| formula | symmetry | theory | result |
|---|---|---|---|
| Mn2VO3(PO4) | Cm, No. 8 | r2SCAN+U | vibrational free energy (50 K) 79 meV/atom; vibrational free energy (100 K) 77 meV/atom; vibrational free energy (200 K) 68 meV/atom; vibrational free energy (298 K) 52 meV/atom; vibrational free energy (600 K) -30 meV/atom; vibrational free energy (1000 K) -192 meV/atom |
| beta-AgGaO2 | - | DFT-r2SCAN | non-polar reference's energy above the crystal 102 meV/atom |